| crystal | space group | method | bulk modulus K [GPa] |
|---|---|---|---|
| BiCaMgPSr | #36 | HSE06 | 39 |